AgCu$_{2}$BiF$_{8}$ in I422, substitutional Fe on the Cu site, site fraction 1/4 by r2SCAN meta-GGA → calculated gap between filled and empty levels 0.000 eV
Sc$_{2}$ZnVO$_{6}$ in P1, substitutional F on the O site (site 3 of 6), site fraction 1/18 by r2SCAN meta-GGA → substitution energy -0.7 eV
MgScHfFe in P4mm by DFT-LDA (remark: doubtful: it includes the strain energy of another functional's geometry) → formation energy -0.2 eV per atom
ordered GaTe$_{0.5}$Se$_{0.5}$ in P$\bar{6}$m2, neutral Ga monovacancy (next to 1 Ga and 3 Se), periodic cell with 32 atoms by rev-vdW-DF2 (remark: doubtful: the moment doesn't fit the electron count, so bands are partly filled on this k-mesh) → net spin moment of the cell 0.516 μB, largest spin moment on one atom 0.029 μB
Mn$_{6}$Ge$_{2}$P(10$\bar{1}$0) in P$\bar{6}$2m, 5.5-Å-thick slab by DFT (PBEsol) → density of states within about 0.2 eV of the Fermi level 0.952 states/eV per atom, spin polarisation near the Fermi level 15.47 %, largest spin moment on one atom 2.844 μB
CaMgAuIn(110) in C2/m, 8.2-Å-thick slab by DFT-LDA → density of states within about 0.2 eV of the Fermi level 0.664 states/eV per atom
Ti$_{3}$MoAl$_{2}$(10$\bar{1}$0) in P$\bar{3}$m1, 11.6-Å-thick slab by r2SCAN meta-GGA → surface energy 2.4 J/m²
YAl$_{2}$InN$_{4}$ in C2/m by SCAN (remark: doubtful: it includes the strain energy of another functional's geometry) → formation energy -1.1 eV per atom
ordered GaSe$_{0.5}$S$_{0.5}$ in P2/m by r2SCAN+D3(BJ) → mean spacing of the layers 7.911 Å
Y7AuO12 in P1, middle pair by PBE0 (remark: doubtful: it includes the strain energy of another functional's geometry) → interaction energy of the pair (negative for attraction) -1.773 eV
In2GaAs2Sb in P1, neutral As vacancy (site 3 of 4), 36-atom cell by DFT-LDA → calculated gap between filled and empty levels 0.000 eV
Y$_{6}$LuGaO in F$\bar{4}$3m by r2SCAN meta-GGA → formation energy -0.8 eV per atom